Calculated properties

Al4 Ga1 In3 N8 (space group P3m1) by HSE -> calculated maximum gap around the Fermi energy 1.370 eV, calculated ε(lowest unoccupied) − ε(highest occupied) 1.370 eV